{"compound": "ZrPdSi", "space_group": "Pnma", "system": "Zr-site Ti (TiZr), 1 in 8", "method": "hybrid DFT (HSE06)", "substitution energy E_sub [eV]": 0.74}
{"compound": "TeS2 (tellurium disulfide)", "space_group": "C2", "system": "two-dimensional structure, 4 layers", "method": "sX-LDA", "ionization energy [eV]": 6.03}